{"compound": "Kr–Zr pair (neutral atoms, isolated)", "system": "lowest state found, impact parameter b = 0, vs. E_cm", "method": "scalar-relativistic PBE0", "remark": "not checked against measurements", "r_min(E = 1000 eV) [Å]": 0.633, "r_min(E = 3000 eV) [Å]": 0.4542}
{"compound": "free pair of neutral arsenic atoms", "system": "lowest state found, impact parameter b = 0, vs. E_cm", "method": "scalar-relativistic PBE0", "remark": "not checked against measurements", "r_min(E = 1 eV) [Å]": 1.668, "r_min(E = 3 eV) [Å]": 1.612, "r_min(E = 10 eV) [Å]": 1.481, "r_min(E = 30 eV) [Å]": 1.290, "r_min(E = 100 eV) [Å]": 1.032, "r_min(E = 300 eV) [Å]": 0.809}
{"compound": "Zn–Pd pair (neutral atoms, isolated)", "system": "lowest state found, impact parameter b = 0, vs. E_cm", "method": "scalar-relativistic Hartree-Fock", "remark": "not checked against measurements", "r_min(E = 1 eV) [Å]": 1.991, "r_min(E = 3 eV) [Å]": 1.822, "r_min(E = 10 eV) [Å]": 1.592, "r_min(E = 30 eV) [Å]": 1.361, "r_min(E = 100 eV) [Å]": 1.090, "r_min(E = 300 eV) [Å]": 0.845}
{"compound": "an isolated pair of neutral N and Br atoms", "system": "lowest electronic state found, head-on collision, by centre-of-mass energy", "method": "scalar-relativistic Hartree-Fock", "remark": "not checked against measurements", "r_min(E = 1000 eV) [Å]": 0.3992, "r_min(E = 3000 eV) [Å]": 0.2521}